Computed values

compound; symmetry; method; remark; result; measured
BaO6PdPt; P312; r2SCAN meta-GGA; may be too low, without LO-TO splitting; largest phonon frequency in the Brillouin zone 657 1/cm; -
Mg3MnO4; Pmmm; r2SCAN+U; -; "largest phonon frequency in the Brillouin zone 675 1/cm; highest zone-center longitudinal optical phonon frequency 665 1/cm; mean vibrational frequency 361 1/cm; Debye temperature from the mean phonon frequency 693 K; largest frequency gap in the phonon band structure 0 1/cm; zero-point energy 67.2 meV atom⁻¹"; -
Sr2CrOsO6; R-3; r2SCAN+U; -; "largest phonon frequency in the Brillouin zone 818 1/cm; mean vibrational frequency 330 1/cm; Debye temperature from the mean phonon frequency 634 K; largest frequency gap in the phonon band structure 142 1/cm; zero-point energy 61.4 meV atom⁻¹; specific heat capacity at constant volume cV (T = 298 K) 0.384 J/g·K"; -
antiferroelectric orthorhombic lead hafnium oxide; -; r2SCAN meta-GGA; -; "largest phonon frequency in the Brillouin zone 800 1/cm; mean vibrational frequency 271 1/cm; Debye temperature from the mean phonon frequency 519 K; largest frequency gap in the phonon band structure 36 1/cm; zero-point energy 50.3 meV atom⁻¹; specific heat capacity at constant volume cV (T = 298 K) 0.241 J/g·K"; -
palladium(II) metaarsenate; P-31m; r2SCAN meta-GGA; -; "largest phonon frequency in the Brillouin zone 764 1/cm; mean vibrational frequency 432 1/cm; Debye temperature from the mean phonon frequency 828 K; largest frequency gap in the phonon band structure 24 1/cm; zero-point energy 80.3 meV atom⁻¹; specific heat capacity at constant volume cV (T = 298 K) 0.440 J/g·K"; -
Ba4Ir3O12Ta; R-3m; r2SCAN meta-GGA; -; "largest phonon frequency in the Brillouin zone 825 1/cm; mean vibrational frequency 313 1/cm; Debye temperature from the mean phonon frequency 600 K; largest frequency gap in the phonon band structure 82 1/cm; zero-point energy 58.1 meV atom⁻¹; specific heat capacity at constant volume cV (T = 298 K) 0.267 J/g·K"; -
O12PdSr4Ti3; P-1; r2SCAN meta-GGA; -; "largest phonon frequency in the Brillouin zone 827 1/cm; mean vibrational frequency 322 1/cm; Debye temperature from the mean phonon frequency 618 K; largest frequency gap in the phonon band structure 44 1/cm; zero-point energy 59.9 meV atom⁻¹; specific heat capacity at constant volume cV (T = 298 K) 0.503 J/g·K"; -
BaNiO6Se2; C2/c; r2SCAN+U; -; "largest phonon frequency in the Brillouin zone 846 1/cm; mean vibrational frequency 336 1/cm; Debye temperature from the mean phonon frequency 644 K; largest frequency gap in the phonon band structure 169 1/cm; zero-point energy 62.4 meV atom⁻¹; specific heat capacity at constant volume cV (T = 298 K) 0.430 J/g·K"; -
α-tin difluoride; C2/c; r2SCAN meta-GGA; -; "largest phonon frequency in the Brillouin zone 509 1/cm; highest zone-center longitudinal optical phonon frequency 509 1/cm; mean vibrational frequency 188 1/cm; Debye temperature from the mean phonon frequency 361 K; largest frequency gap in the phonon band structure 22 1/cm; zero-point energy 35.0 meV atom⁻¹"; Debye temperature 198.4 K (monoclinic, single crystal, 293 K, from elastic constants, from Hill average velocities)
monoclinic NaSbS2; C2/c; r2SCAN meta-GGA; -; "largest phonon frequency in the Brillouin zone 343 1/cm; highest zone-center longitudinal optical phonon frequency 342 1/cm; mean vibrational frequency 164 1/cm; Debye temperature from the mean phonon frequency 315 K; largest frequency gap in the phonon band structure 8 1/cm; zero-point energy 30.5 meV atom⁻¹"; -
RbCuO; I4/mmm; r2SCAN meta-GGA; -; "largest phonon frequency in the Brillouin zone 635 1/cm; highest zone-center longitudinal optical phonon frequency 635 1/cm; mean vibrational frequency 219 1/cm; Debye temperature from the mean phonon frequency 421 K; largest frequency gap in the phonon band structure 228 1/cm; zero-point energy 40.8 meV atom⁻¹"; -
iron(III) oxychloride; Pmmn; r2SCAN+U+rVV10; -; "largest phonon frequency in the Brillouin zone 662 1/cm; mean vibrational frequency 286 1/cm; Debye temperature from the mean phonon frequency 549 K; largest frequency gap in the phonon band structure 0 1/cm; zero-point energy 53.2 meV atom⁻¹; specific heat capacity at constant volume cV (T = 298 K) 0.582 J/g·K"; -